Simulation summary

Within r2SCAN+rVV10, an isolated Na atom on a single MoTe₂ layer is found to have a shortest interatomic distance to Te at the equilibrium adsorption site (lowest in energy) of 3.06 angstrom, a Δz from the clean surface's topmost atom, at the most stable binding site of 2.26 angstrom, a q_Bader at the most stable adsorption site of 0.88 e and an adatom local spin magnetic moment, magnitude, by Hirshfeld analysis at the energetically most favorable site of 0.00 Bohr magnetons.